InMnCsF<sub>6</sub> (space group Imma) by r2SCAN -> highest spin moment of any atom 4.610 Bohr magnetons
Ni-diopside (NiCaSi<sub>2</sub>O<sub>6</sub>), +1% axial strain in the [001] direction by PBE+U -> highest spin moment of any atom 1.762 Bohr magnetons
Fe2GaO4 (space group Imma), +2.4% biaxial strain in the (001) plane, other dimensions held by PBE -> highest spin moment of any atom 3.348 Bohr magnetons, strain energy 12.70 meV atom⁻¹, direction-averaged in-plane stress σ<sub>ip</sub> (positive for tension) 7.421 GPa
CuF<sub>2</sub>, two-dimensional (2D) nanosheet by r2SCAN -> highest spin moment of any atom 0.752 Bohr magnetons
CoYB<sub>4</sub> (space group Pbam) by PBE -> highest spin moment of any atom 0.000 Bohr magnetons
ordered Sr<sub>0.5</sub>Ca<sub>1.5</sub>MnO<sub>4</sub> (space group P4mm) by PBE+U -> highest spin moment of any atom 2.960 Bohr magnetons
ordered Cd<sub>0.5</sub>Zn<sub>0.5</sub>Mn<sub>2</sub>O<sub>4</sub> (space group F222), biaxially strained by +1.5% in the (001) plane by LDA+U -> highest spin moment of any atom 3.802 Bohr magnetons
V<sub>2</sub>KF<sub>7</sub> (space group Cmmm) by r2SCAN -> highest spin moment of any atom 1.870 Bohr magnetons
Al<sub>2</sub>BiTiO<sub>6</sub> (space group R3) by PBE -> highest spin moment of any atom 1.039 Bohr magnetons
rhombohedral AlFeBi2O6 (space group R-3) by r2SCAN -> highest spin moment of any atom 4.114 Bohr magnetons
MnSeO<sub>4</sub> (space group Cmcm), ferromagnetic (001) planes stacked antiferromagnetically by PBEsol -> highest spin moment of any atom 4.326 Bohr magnetons, E − E<sub>FM</sub> (FM-initialized reference) -67.64 meV per Mn atom; vs measured: MnSeO4 (α, NiSO4 type, Cmcm): ordered moment 4.76 μB (for Mn, 5 K, neutron diffraction)
Ga<sub>4</sub>FeMnO<sub>8</sub> (space group F-43m), -2.4% axial strain in the [110] direction by PBEsol (remark: not the ground state) -> highest spin moment of any atom 4.359 Bohr magnetons, strain energy 3.826 meV atom⁻¹, uniaxial stress σ (positive in tension) -4.686 GPa